Simulation summary

According to PBE+U, K2ZnMn2O6 (C2221) has a lattice constant a of 6.463 Å, a lattice constant b of 9.827 Å and a lattice constant c of 11.52 Å.

According to GGA-PBE, EuSrHfZrO₆ (F4̄3m) (at 6 gigapascals) has a lattice constant a of 8.210 Å, a density of 7.266 g/cm³, a mean distance to the nearest neighbour of 2.217 Å, a shortest distance from Zr to its first shell of neighbours of 2.061 Å, a longest distance from Zr to its first shell of neighbours of 2.061 Å and a change in volume of -3.420 %.

At the r²SCAN level, SnSi₃ (P2/m) shows a lattice constant a of 5.729 Å, a lattice constant b of 4.035 Å, a lattice constant c of 8.060 Å, a density of 3.618 g/cm³, a mean distance to the nearest neighbour of 2.419 Å and a β of the conventional cell of 90.23 °.

According to GGA-PBEsol, RuPt2Ni (P4/mmm) (-3.6% uniaxial strain along [110]) has a lattice constant a of 3.711 Å, a lattice constant c of 3.855 Å, a density of 17.21 g/cm³, a mean distance to the nearest neighbour of 2.573 Å, a shortest distance from Pt to its first shell of neighbours of 2.573 Å and a longest distance from Pt to its first shell of neighbours of 2.675 Å.

At the GGA-PBE level, a free-standing 2D crystal of MnGaAlS₄ (remark: not the ground state) shows a lattice constant a of 3.694 Å, a mean distance to the nearest neighbour of 2.323 Å, a height between the outermost atoms of 9.182 Å, a shortest distance from Al to its first shell of neighbours of 2.201 Å and a longest distance from Al to its first shell of neighbours of 2.340 Å.

According to GGA-PBE, a sheet of ZrSnSe4 has a lattice constant a of 3.782 Å, a lattice constant b of 6.767 Å, a mean distance to the nearest neighbour of 2.712 Å and a height between the outermost atoms of 3.202 Å.

At the GGA-PBE level, Ga₆AlSb₇ (R3m) shows a lattice constant a of 4.398 Å, a lattice constant c of 75.31 Å, a density of 5.123 g/cm³, a mean distance to the nearest neighbour of 2.691 Å, a shortest distance from Sb to its first shell of neighbours of 2.688 Å and a longest distance from Sb to its first shell of neighbours of 2.700 Å.

At the r²SCAN level, TiNbMo₂ (Imm2) (under uniaxial strain of +0.8% in the [100] direction) shows a lattice constant a of 3.213 Å, a lattice constant b of 4.431 Å, a lattice constant c of 9.197 Å, a density of 8.437 g/cm³, a mean distance to the nearest neighbour of 2.712 Å and a shortest distance from Ti to its first shell of neighbours of 2.739 Å.